Simulation summary

mBEEF run on TaFe₄Zn [F4̄3m] finished: density of states within about 0.4 eV of the Fermi level = 0.584 states/eV per atom, spin polarisation near the Fermi level = 1.58 %, largest spin moment on one atom = 1.959 μB
optPBE-vdW run on CaAu2Sn2 [C2/m] finished: density of states within about 0.4 eV of the Fermi level = 0.376 states/eV per atom